First-principles data

CuMgPdZr [F-43m]; HSE; mean density of states in a window of roughly ±0.4 eV centred on E<sub>F</sub>: 0.571 states/eV per atom
Au<sub>7</sub>Pd<sub>5</sub>, (100)-cut slab, ~13 Å thick ({10-12} of the parent hexagonal lattice), outermost Au replaced by Ag; HISS; mean density of states in a window of roughly ±0.2 eV centred on E<sub>F</sub>: 0.252 states/eV per atom
S<sub>6</sub>SnTiZr, neutral Sn-on-Ti antisite in a sheet, supercell of 36 atoms; GGA-PBEsol; distance between the outermost atomic planes: 2.965 Å; mean outward relaxation of the nearest neighbours around the defect: 0.117 Å; maximum host-atom displacement: 0.146 Å
InSbTe<sub>3</sub> [Pnma], free-standing 2D crystal, 4-layer; r²SCAN+D3(BJ); average electron effective mass: 0.31 m0
AsIn<sub>4</sub>NP<sub>2</sub> [P1], Fe replacing In (site 3 of 4), substitution level 1/16; AM05 (remark: doubtful: the moment doesn't fit the electron count, so bands are partly filled on this k-mesh); theoretical ε(lowest unoccupied) − ε(highest occupied): 0.000 eV
Co<sub>2</sub>Ir [P-6m2]; HSE (remark: not the ground state; doubtful: it includes the strain energy of another functional's geometry); formation energy: -0.02 eV atom⁻¹
Al<sub>3</sub>IrSc<sub>4</sub> [Pmmm]; vdW-DF; mean density of states in a window of roughly ±0.4 eV centred on E<sub>F</sub>: 0.443 states/eV per atom
FeS<sub>6</sub>Ti<sub>3</sub> [P-31c], neutral Ti vacancy defect (site 2 of 2), 40-atom cell, chemical potentials of the pure elements; r²SCAN; formation energy: 4.30 eV
ordered GeS<sub>0.5</sub>Se<sub>1.5</sub> [Cm], As replacing Se (site 3 of 3), 5.56% As doping; rVV10; theoretical largest energy gap near the Fermi level: 0.397 eV; theoretical ε(lowest unoccupied) − ε(highest occupied): 0.397 eV
Mn4GeS8 [F-43m], (001) surface, 4.6 Å film; SevenNet-0 (machine-learned potential); surface formation energy: 0.18 J m-2
Zr4Ru7Ge6 [Im-3m], Pb substituting for Ge, 1 in 12; HSE; mean density of states in a window of roughly ±0.4 eV centred on E<sub>F</sub>: 0.198 states/eV per atom
niobium disulfide (NbS<sub>2</sub>), Se replacing S in a sheet, substitution level 1/24; GGA-PBEsol; mean density of states in a window of roughly ±0.4 eV centred on E<sub>F</sub>: 0.498 states/eV per atom
AuO(110) slab [I4<sub>1</sub>/a], slab thickness = 12.0 Å; r²SCAN; electron work function: 6.22 eV
AlAuTi [F-43m], Sc replacing Ti, substitution level 1/8; GGA-PBEsol; net spin magnetization integrated over the cell: 1 μB; maximum local spin moment: 0.085 μB
S<sub>6</sub>Se<sub>4</sub>Sn<sub>4</sub>Ta [P3m1], Bi replacing Sn (site 2 of 4), substitution level 1/12; HSE06+D3(BJ); mean density of states in a window of roughly ±0.4 eV centred on E<sub>F</sub>: 0.156 states/eV per atom
CaPbTi2O6 [Amm2], neutral Ti interstitial, 40-atom cell, from the pure elements; r²SCAN (remark: doubtful: it includes the strain energy of another functional's geometry); formation energy: 2.69 eV